crystal; space group; functional; remark; formation energy [eV/atom]; experimental value
trigonal Ru7Ta5; P-3m1; r2SCAN; -; -0.15; -
rhombohedral Mg4PtSi2; R-3m; PBEsol; -; -0.32; -
Ti4Mn4VFe3Al4; P-43m; PBEsol; doubtful; -0.32; -
hexagonal BCNb; P-6m2; MS2; doubtful: it includes the strain energy of another functional's geometry; -0.20; -
tetragonal yttrium pyrogermanate; -; SevenNet-0+D3(BJ) (machine-learned potential); -; -2.72; -
Mg4Sc3Ag; P4/mmm; HSE06; doubtful: it includes the strain energy of another functional's geometry; -0.08; -
LaPd2Rh2Hg; Imm2; PBEsol+SOC; doubtful: it includes the strain energy of another functional's geometry; -0.42; -
tetragonal AsBaMn2P; I4mm; PBEsol; -; -0.72; -
monoclinic Hf8N4Ti3Zr; C2/m; PBEsol; -; -1.03; -
hexagonal OSi3Ti5; P63/mcm; MACE-MPA-0 (machine-learned potential); -; -1.24; -
orthorhombic Nb2O5 (niobia); Pmmn; r2SCAN+D3(BJ); -; -2.87; Nb2O5 (phase not stated): formation enthalpy -462.96 kcal/mol (298 K)
monoclinic Al4As4GaInN2; Cm; PET-OMAD-S (machine-learned potential); -; -0.28; -
orthorhombic La4Ni3Pt; Pmm2; PET-OMat-S (machine-learned potential); -; -0.53; -
rhombohedral Al3GaSe8Zn2; R-3m; MACE-MPA-0+D3(BJ) (machine-learned potential); -; -0.77; -
monoclinic STeTi; P2/m; PET-OMat-S (machine-learned potential); doubtful: it includes the strain energy of another functional's geometry; -1.00; -
monoclinic GeS4Si3; Cm; r2SCAN+D3(BJ); -; -0.49; -
monoclinic As3Ba; C2/m; mBEEF; -; -0.77; -
monoclinic NaSSbSe; P2/m; PET-OMat-S (machine-learned potential); -; -0.63; -
orthorhombic Ag2CaMg5; Immm; PET-OMat-S (machine-learned potential); -; -0.16; -
hexagonal S2SnZn; P63mc; r2SCAN+rVV10; -; -0.67; -
trigonal C8Si5Ta3; P3m1; PET-OMAD-S (machine-learned potential); -; 0.01; -
trigonal RuV2; P-3m1; r2SCAN+D3(BJ)-ATM+SOC; -; -0.36; -
orthorhombic BaZrO3 (BZO); Imma; WC; doubtful: it includes the strain energy of another functional's geometry; -3.39; BaZrO3 (Pm-3m): formation enthalpy -1779.5 kJ/mol (298 K)
La4BiSb2Te; P-1; r2SCAN; -; -1.60; -